Compound & Case & Method & Remark & Ru 3d5/2 core-electron binding energy (CEBE) from E$_{F}$ on a scale anchored to one measured line [eV] & XPS chemical shift of Ru 3d5/2 from the substrate component [eV] \\
\hline
bare Ru(0001) & surface Ru atom (bonded to 9 Ru, and to O of the adsorbate; level with the adsorbate-free surface's top heavy atom; one of 5 alike) beside reacted MeSO3H (split into CH3O2S (on Ru) and OH (on Ru)), coverage 0.99 per nm² & RPBE ΔSCF on r2SCAN+rVV10 geometries & its lab check passed, but had no case like this; other products may be lower & 279.80 & -0.20 \\